First-principles data

crystal; symmetry; system; functional; remark; result
zinc-blende ZnS; -; N(S) center, spin-polarized, total moment 1 μB at charge state +2 and 0 μB at charge state +1; hybrid DFT (HSE06); "it has rearranged away from the named sites; such barriers missed their lab check, and real ones can be far lower"; classical hole capture barrier at charge +1 from the configuration coordinate diagram 0.24 eV
alpha-Al2O3; R-3c; C on O's site next to a vacancy of O, net spin 1 μB at charge +3 and 0 μB at charge +2; hybrid DFT (HSE06); "it has rearranged away from the named sites; one charge is never the lowest (negative U); such barriers missed their lab check, and real ones can be far lower"; "classical hole capture barrier at charge +2 from the configuration coordinate diagram 0.08 eV; ΔE_b for h⁺ capture (Marcus), initial charge state +2 0.06 eV"
quartz (SiO2); P3221, #154; (F(i) + Hf(Si)) complex, net spin moment: 1 μB for charge 0, 0 μB for charge -1, metastable defect configuration for charge -1; DFT (r2SCAN); "from an extrapolated curve; such barriers missed their lab check, and real ones can be far lower"; "classical hole capture barrier at charge -1 from the configuration coordinate diagram 0.02 eV; ΔE_b for h⁺ capture (Marcus), initial charge state -1 0.00 eV"
rutile GeO2; -; Co(Ge) center, net spin moment: 2 μB for charge -1, 3 μB for charge -2, metastable defect configuration for charge -1; DD-r²SCAN; "a lower electronic state was found; such barriers missed their lab check, and real ones can be far lower"; "E_b,n (classical, CC diagram, q = -1 before capture) 0.13 eV; Marcus electron-capture barrier, q = -1 0.16 eV; ΔE_b for h⁺ capture (Marcus), initial charge state -2 0.76 eV"
periclase (MgO); -; Sn(Mg) center, spin-polarized, total moment 1 μB at charge state +1 and 0 μB at charge state 0; hybrid DFT (HSE06); "one charge is never the lowest (negative U); such barriers missed their lab check, and real ones can be far lower"; "E_b,n (classical, CC diagram, q = +1 before capture) 0.16 eV; Marcus electron-capture barrier, q = +1 0.14 eV; classical hole capture barrier at charge 0 from the configuration coordinate diagram 1.96 eV; ΔE_b for h⁺ capture (Marcus), initial charge state 0 1.62 eV"
baddeleyite-type HfO2; -; (Si(Hf) + C(O)) complex, oxygen site having 3 hafnium neighbours, mean distance 2.08 Å, excess of spin-up over spin-down worth 1 μB at charge +3 and 0 μB at charge +2; DD-r²SCAN; "it has rearranged away from the named sites; such barriers missed their lab check, and real ones can be far lower"; "E_b,n (classical, CC diagram, q = +3 before capture) 0.95 eV; Marcus electron-capture barrier, q = +3 0.62 eV"
C; Fd-3m; Y on C's site, net spin 1 μB at charge +2 and 0 μB at charge +1; HISS; "may be a broken-symmetry spin state; the spin is unsure; from an extrapolated curve; such barriers missed their lab check, and real ones can be far lower"; classical hole capture barrier at charge +1 from the configuration coordinate diagram 0.02 eV
4H-SiC; -; (Cl(C) + C(Si)) complex, hk pair with h on the C sublattice and k on the Si sublattice, net magnetic moment 1 μB when the charge is 0 and 0 μB when it is -1; DFT (r2SCAN); "the same atoms are lower as another defect; depends on the cell's size; from an extrapolated curve; such barriers missed their lab check, and real ones can be far lower"; classical hole capture barrier at charge -1 from the configuration coordinate diagram 2.12 eV
β-Si3N4; -; (H(i) + V(N)) complex, on N bonded to 3 Si at 1.74 Å on average, magnetization 1 μB per cell at charge -1 and 0 μB per cell at charge -2, not the lowest-energy form at charge -2; DD-r²SCAN; "one charge is never the lowest (negative U); such barriers missed their lab check, and real ones can be far lower"; "E_b,n (classical, CC diagram, q = -1 before capture) 0.31 eV; Marcus electron-capture barrier, q = -1 0.28 eV"
wurtzite GaN; -; (Be(Ga) + B(Ga)) complex, spin-polarized, total moment 1 μB at charge state 0 and 0 μB at charge state -1; DD-r²SCAN; "the pair isn't bound at some charges; such barriers missed their lab check, and real ones can be far lower"; E_b,n (classical, CC diagram, q = 0 before capture) 1.06 eV
HfZrO4 (hafnium zirconium oxide); Pc, #7; (H(i) + C(O)) complex, 1Hf+2Zr-coordinated O site (mean 2.11 Å), net spin polarization 0 μB in the +3 charge state and 1 μB in the +2 charge state, +2 state taken in its metastable configuration; DD-r²SCAN; "it has rearranged away from the named sites; one charge is never the lowest (negative U); the carrier changes its orbital on the way; from an extrapolated curve; such barriers missed their lab check, and real ones can be far lower"; E_b,n (classical, CC diagram, q = +3 before capture) 0.00 eV
diamond cubic Si; Fd-3m, #227; (C(i) + Al(Si)) complex, net spin moment: 0 μB for charge +1, 1 μB for charge 0, metastable defect configuration for charge +1; DD-r²SCAN; "the same atoms are lower as another defect; one charge would lose its carrier to a band; such barriers missed their lab check, and real ones can be far lower"; "classical hole capture barrier at charge 0 from the configuration coordinate diagram 0.13 eV; ΔE_b for h⁺ capture (Marcus), initial charge state 0 0.13 eV"